First-principles data

When the reaction Si-H* + SiH2(NEt2)2 → Si-SiH2(NEt2)* + HNEt2 (ligand exchange on a hydrogen-ended surface) on Si(111), with one H on each top Si atom (1.15 nm² cell) is calculated with r2SCAN+rVV10, the μ_after − μ_before for the surface in this step (per cell, outward component, without any gaseous product) is 0.25 e Å.